Computed values

[r²SCAN] midway position of the rigid shift by 1/6[11-2] across (111) in a random face-centred cubic Cu0.917Au0.083 alloy, no solute enrichment or depletion (remark: not checked against measurements): generalized stacking fault energy = 163 mJ/m²
[scalar-relativistic r2SCAN] isolated V⁰–Bi⁰ atom pair, lowest-energy electronic solution found, interaction potential in units of the bare nucleus–nucleus Coulomb energy (remark: not checked against measurements; r2SCAN's free V atom has a configuration that isn't the lowest in CCSD(T); lacks spin-orbit coupling, which matters here): screening function at r = 1 Å = 0.00724, screening function at r = 1.1 Å = 0.00536, screening function at r = 1.2 Å = 0.00393, screening function at r = 1.3 Å = 0.00282, screening function at r = 1.4 Å = 0.00202, screening function at r = 1.5 Å = 0.00142
[ωB97M-V/SMD//B3LYP-D4] aqueous cleavage of the Ge-Ge bond of GeH3-GeH3 (a cluster model of germanium) by F⁻, adduct-free direct pathway, 1 M etchant, 3 added explicit waters (remark: this method missed its lab check; no saddle was found, so a constrained structure stands in for it): electronic energy of the first transition state relative to the separated reactants (Ge-F forms and Ge-Ge breaks) = 85.5 kJ/mol, ΔEel(TS2, Ge–O formation) vs. separated reactants = 83.8 kJ mol⁻¹
[scalar-relativistic r2SCAN] an isolated pair of neutral La and Tl atoms, lowest electronic state found, spin-unrestricted: N↑ − N↓ at 1.6 Å separation = 0.00, N↑ − N↓ at 1.8 Å separation = 0.00, N↑ − N↓ at 2 Å separation = 0.00, N↑ − N↓ at 2.2 Å separation = 0.00, N↑ − N↓ at 2.4 Å separation = 2, N↑ − N↓ at 2.6 Å separation = 4
[optB88-vdW on rev-vdW-DF2 geometries] Al2O3(0001) (α phase, clean surface), ordered monolayer of the carboxylic acid C13H26O2 (R-COOH → RCOO* + H*, R = dodecyl, H* on a surface anion), packing density 5.11 molecules/nm², 1 per supercell (remark: not checked against measurements): per-molecule reaction energy ΔEr (from the uncoated surface and gaseous reactant, ΔEr < 0 favorable) = -3.60 eV
[r2SCAN-D4//ωB97X-D3(BJ)] gas-phase dissociative electron attachment e⁻ + GeCl3(SMe) → GeCl2(SMe) + Cl⁻ (remark: not checked against measurements): 0 K thermochemical threshold energy = 0.11 eV
[LAK + a wind-force scattering model] cubic nickel monoaluminide (space group Pm-3m), single Al self-diffusion hop by the vacancy mechanism, hop length 2.86 Å, hop vector (1, 0, 0) in units of the lattice vectors a, b, c (remark: the same calculation in r2SCAN missed its lab check; the calculated sign isn't robust; its sign is often wrong in transition metals): wind effective charge–resistivity product K for current along the hop direction (negative if the atom is pushed with the electrons) = 28 micro-ohm cm
[r2SCAN ΔSCF on r2SCAN+rVV10 geometries] clean MgO(100) slab, O atom (bonded to H and C) of intact adsorbed acetic acid, surface coverage 0.71 nm⁻² (remark: at best metastable, as a reacted form is lower; less sure, as electrons probably drifted into a level that the hole pulls down): O 1s XPS binding energy referred to the vacuum level of the surface before adsorption and calibrated to a single measured peak = 540.00 eV, O 1s core-level shift with respect to the substrate line = 6.13 eV, relaxation contribution to the O 1s chemical shift with respect to the substrate peak = 1.33 eV
[r2SCAN+rVV10] Pt(111)/w-Al0.67Sc0.33N(0001)/Pt(111) capacitor in short circuit, 8 cation planes thick, ordered alloy with zigzag chains of the rarer cation, fcc Pt strained to fit the film, abrupt single-domain model, with Si in place of all the outermost cations at its top interface, polarized toward the top interface (remark: not checked against measurements; an electrode reconstructed): P⊥ (E = 0, mid-film structure, vs. layered hexagonal) = 108.1 μC cm⁻², mid-film electric displacement = 110.2 μC cm⁻², perpendicular strain ε⊥ at the centre of the film, measured from bulk with the same in-plane lattice = 0.0 %
[r²SCAN] amorphous In-Ga-Zn oxide (In:Ga:Zn = 3:1:2), O atom (bonded to 2 In and 2 Zn at 1.98 to 2.43 Å), defect-free, quenched sample 6 (remark: such values missed their lab check; a learned potential made the glass): ¹⁷O quadrupole coupling C_Q (eQV_zz/h) = 3.82 MHz, EFG asymmetry parameter η = 0.48
[HSE06-D3(BJ)//r2SCAN+rVV10] clean GaN(10-10), reaction GeH4(g) → GeH3* + H* (dissociative adsorption; GeH3 goes to the N atom and H to the Ga atom) at two bonded surface atoms (bare Ga and bare N), 1.32 nm² cell (remark: not checked against measurements): reactant adsorption energy (negative if bound) = -0.54 eV, E_rxn (product vs. separated reactants) = -2.17 eV, ΔE_rxn from the separated reactants to the product, at the most favourable site found = -2.53 eV
[r2SCAN+rVV10] amorphous SiO2 with 4.1 OH per nm², band of the bend of OH bonded to Si (the higher in wavenumber of 2 such; one mode per cell) at the reacting site before the step O-SiHCl2* + H2O → O-SiHCl(OH)* + HCl (earlier: SiHCl3 binds at O-H and loses Cl as HCl), 1.5 nm² cell (remark: not checked against measurements; one small patch, and a learned potential made the glass): IR band intensity per simulation cell (electric field along the surface normal) = 0.2 km/mol
[PBEsol] tetragonal Al3Os2 (space group I4/mmm), Al_Os–V_Os defect complex (remark: the same calculation in r2SCAN missed its lab check on diffusion in compounds; uses lower magnetic states in which it wasn't relaxed): effective E_f of the defect in stoichiometric material at 300 °C = 2.91 eV
[ωB97X-D3(BJ)] gaseous Ir(SiH3)(CO)3⁻, doublet, anion of: tricarbonyl(silyl)iridium: zero-point energy = 1.339 eV
[ωB97M-V//ωB97X-D3(BJ)] the gas-phase dissociation IrCp(PMe3)⁻ → IrCp⁻ + PMe3 (remark: not checked against measurements): 0 K dissociation energy = 2.43 eV
[HSE06] H interstitial near SiO2 on polar-face 4H-SiC, 2.0 Å into the amorphous SiO2 from interface 2, the C face, (000-1), of 4H-SiC against SiO2, bonded to 1 O at charge +1, bonded to 1 C at charge -1 (remark: one site in one model; a metastable level; the H stays a proton, with its electrons on the stack's own atoms; its depth differs with its charge; this method missed its lab check): 0/-1 trap level above the valence band edge of 4H-SiC = 1.33 eV, 0/-1 transition level below the CBM of 4H-SiC = 1.81 eV, trap energy ET − EV for the 0/-1 transition, with respect to the a-SiO2 valence band = 3.60 eV, EC − Et (0/-1, a-SiO2) = 3.87 eV
[r2SCAN+rVV10 on rev-vdW-DF2 geometries] 1H-TaS2 monolayer, free-standing, with one top-side S point vacancy and one V atom (remark: this method missed its lab check; noisy, as this method makes the sheet falsely magnetic): relative energy of the permeation transition state (reference: isolated atom) = -1.90 eV, ETS for penetration vs. adatom on the pristine sheet = 2.63 eV
[r2SCAN on HSE06 geometries] diamond cubic silicon (space group Fd-3m), complex of a substitutional N atom and a substitutional Au atom, charge +1, spin 1/2, about C1 symmetry, nucleus: Au with 3 Si at 2.42 to 2.44 Å, part of the defect, 2.42 Å from the atom with the most spin (remark: transition-metal guests' couplings missed their lab check; the orbital term is left out, and may be large): isotropic hyperfine parameter a for ¹⁹⁷Au = -55.9 MHz, b(¹⁹⁷Au) (A∥ = A_iso + 2b) = 17.8 MHz
[r2SCAN+rVV10] rutile-phase TiO2 containing 4 Al and 4 Sb in place of Ti atoms per 8 formula units, stress-free P-421m cell, most stable atomic arrangement found (remark: not checked against measurements): ⟨Al–X⟩ bond length = 1.916 Å, min. Al bond length = 1.900 Å, effective coordination number of Al = 6, maximum deviation of aluminum from its ideal crystallographic position = 0.04 Å, ⟨Sb–X⟩ bond length = 1.976 Å, min. Sb bond length = 1.943 Å
[r2SCAN on HSE06 geometries] cubic diamond (carbon), substitutional As atom, charge 0, spin 1/2, about C3v symmetry, nucleus: C with 4 C at 1.53 to 1.55 Å, 4.38 Å from the atom with the most spin, mean of 3 alike (remark: the cell is far too small for this state): Voronoi atomic spin population ρ = 0.008 electrons
[r2SCAN+rVV10] amorphous HfO2 surface with an OH density of 6.7 nm⁻², full inhibitor layer of methoxytrimethylsilane (bound by SiMe3(OMe) + H* → SiC3H9* + CH4O), 1.19 nm² supercell, coverage of 2.5 molecules/nm² (remark: one patch of a glass that a learned potential made): average Si-O distance in the surface bonds = 1.66 Å, mean qB of the largest adsorbed fragment of each molecule = 0.84 e, change in the surface-normal dipole moment per cell compared with the uninhibited surface, positive if its positive end is on the vacuum side = 0.15 e Å
[HSE06 (relaxed in HSE06)] H interstitial in amorphous In-Ga-Zn-O (In:Ga:Zn = 3:1:1), avg. over sites (remark: a learned potential made the glass; probably too shallow; leaves out levels buried in the valence band, so may be too shallow): ε_occ(H) − E_CBM, q = -1 = -1.78 eV
[HSE06-D3(BJ)//r2SCAN+rVV10] W native oxide, modeled as a-WO3 with 4.1 OH/nm², reaction Ru(EtCp)2 → C14H17Ru* + H* (by C-H scission; Ru(EtCp)2 = bis(ethylcyclopentadienyl)ruthenium), 1.46 nm² periodic slab model (remark: r2SCAN+rVV10 missed its lab check on barriers; a higher saddle may lie on the way; an unconfirmed saddle; one patch of a glass that a learned potential made): ETS − EIS, with the adsorbed state as initial state (IS) = 1.76 eV
[r2SCAN+rVV10] clean CoSi2(111) surface with Si–Co–Si trilayer termination, surface Co atom (bonded to 7 Si, and to Zn of the adsorbate; 0.6 Å below the adsorbate-free surface's top heavy atom) beside reacted ZnMe2 (split into CH3Zn (on Co) and CH3 (on Si)), surface coverage 0.91 nm⁻² (remark: other products may be lower): d_min(Co–Si) = 2.26 Å, distance from Co to its farthest bonded Si neighbor = 2.34 Å, substrate–adsorbate bond distance d(Co–Zn) = 2.36 Å